Simulation summary

[HSE06] NbMoN in P4/nmm: mean density of states in a window of roughly ±0.4 eV centred on E_F = 0.249 states/eV per atom